Computed values

r2SCAN gives Pd7Ti [#225] (-1.5% biaxial strain in the (001) plane) a density of 11.17 g/cm³, a mean distance to the nearest neighbour of 2.719 Å, a shortest distance from Ti to its first shell of neighbours of 2.719 Å, a longest distance from Ti to its first shell of neighbours of 2.770 Å and a strain normal to the (001) plane of 2.171 %.
r2SCAN gives Al9MoNb2 [#69] a density of 4.698 g/cm³, a mean distance to the nearest neighbour of 2.688 Å, a lattice constant a of 5.398 Å, a lattice constant b of 8.483 Å, a lattice constant c of 16.20 Å and a mean distance from Nb to its 12 nearest neighbours of 2.804 Å.